We ran harmonic transition-state theory on r²SCAN+rVV10//rev-vdW-DF2 on the reaction Ru(cymene)(chd)* + O* → Ru(cyclo[C(CH(CH3)2)CHCHC(CH2)CHCH])(chd)* + OH* on Ru(0001) precovered with 7.5 O per nm² (1.59 nm² cell, chd: 1,3-cyclohexadiene, cymene: p-cymene) (remark: the same calculation in rev-vdW-DF2 missed its lab check on clean surfaces' barriers; includes a transfer of charge that depends on the cell, and is probably overstated; may be too fast, as any rise to the separated fragments isn't counted) and found that its lg(kf/s⁻¹) at 200 °C, site-normalised, unit coverages is -0.8, its lg(kf/s⁻¹) at 300 °C, site-normalised, unit coverages is 1.5 and its lg(kf/s⁻¹) at 400 °C, site-normalised, unit coverages is 3.1. When the reaction CH3OH* → CH3O* + H* on Rh(211) precovered with 9.4 CO per nm² (1.07 nm² cell) is calculated with harmonic transition-state theory on r²SCAN+rVV10//rev-vdW-DF2 (remark: the same calculation in rev-vdW-DF2 missed its lab check on clean surfaces' barriers; the layer rearranges into a higher form than its reference, and a lower one may exist; the slab's lower magnetic state isn't used), the log10 of the forward rate constant in s⁻¹ at 200 °C is 4.0, the log10 of the forward rate constant in s⁻¹ at 300 °C is 5.5, the log10 of the forward rate constant in s⁻¹ at 400 °C is 6.5 and the log₁₀(k_−1/s⁻¹), reverse step, per site with θ = 1 for each reacting adsorbate, T = 300 °C is 6.9. When the reaction Ir(cod)(Cp)* → Ir(cod)* + (Cp)* on Ir(100) (cod: 1,5-cyclooctadiene) is calculated with harmonic transition-state theory on optB88-vdW//rev-vdW-DF2 (remark: the same calculation in rev-vdW-DF2 missed its lab check on barriers; DFT didn't follow the whole path), the log10 of the forward rate constant in s⁻¹ at 200 °C is 10.1, the log10 of the forward rate constant in s⁻¹ at 300 °C is 10.5, the log10 of the forward rate constant in s⁻¹ at 400 °C is 10.7, the log₁₀(k_−1/s⁻¹), reverse step, per site with θ = 1 for each reacting adsorbate, T = 300 °C is -23.9 and the log10 of the reactive sticking probability at 300 °C is 0.0. When the reaction MoO2(acac)2* → MoO2(CH3C(O)CC(CH3)O)(acac)* + H* on Mo(110) precovered with 24.0 B per nm² (1.75 nm² cell, acac: acetylacetonate) is calculated with harmonic transition-state theory on optB88-vdW//rev-vdW-DF2 (remark: the same calculation in rev-vdW-DF2 missed its lab check on clean surfaces' barriers; a ligand has nearly left the adsorbed molecule; the barrier may be too high, as the path starts above the reactants' lowest state; the search may have missed a lower arrangement of the layer; may be too fast, as any rise to the separated fragments isn't counted), the log10 of the forward rate constant in s⁻¹ at 200 °C is -5.5, the log10 of the forward rate constant in s⁻¹ at 300 °C is -2.2 and the log10 of the forward rate constant in s⁻¹ at 400 °C is 0.1.